Calculated properties

With DLPNO-CCSD(T)/CBS//B3LYP-D4 plus ωB97M-V/SMD solvation with no outer waters, we obtain for the aqueous equilibrium [Au(NO3)(H2O)3]²⁺ + NO3⁻ ⇌ [Au(NO3)2(H2O)2]⁺ + H2O (ligand, in any protonation state: nitrate) (remark: the same calculation in ωB97M-V/SMD missed its lab check; the method's mean absolute error on like measurements is 9.5 log units) a log10 of the association constant at 25 °C of 11.4.
Calculations on the reaction [La(H2PO4)(H2O)8]²⁺ + H2PO4⁻ ⇌ [La(H2PO4)2(H2O)7]⁺ + H2O in aqueous solution (ligand, in any protonation state: phosphate) with LC-ωPBE-D3(BJ)/SMD//B3LYP-D4 with no outer waters (remark: the same calculation in ωB97M-V/SMD missed its lab check; the method's mean absolute error on like measurements is 10.4 log units) yield a log10 of the association constant at 25 °C of 5.7.
Calculations on the ligand exchange [La(C2H3O2)(H2O)8]²⁺ + C2H3O2⁻ ⇄ [La(C2H3O2)2(H2O)5]⁺ + 3 H2O in aqueous medium (ligand, in any protonation state: acetate) with ωB97M-V/C-PCM//B3LYP-D4 with no outer waters (remark: the same calculation in ωB97M-V/SMD missed its lab check) yield a log10 of the association constant at 25 °C of 11.8.
With DLPNO-CCSD(T)/CBS//B3LYP-D4 plus ωB97M-V/SMD solvation with no outer waters, we obtain for the aqueous equilibrium [Cu(H2O)4]⁺ + C5H10NO2S⁻ ⇌ [Cu(C5H10NO2S)(H2O)2] + 2 H2O (ligand, in any protonation state: L-methioninate) (remark: the same calculation in ωB97M-V/SMD missed its lab check; the method's mean absolute error on like measurements is 9.5 log units) a log10 of the association constant at 25 °C of 14.1.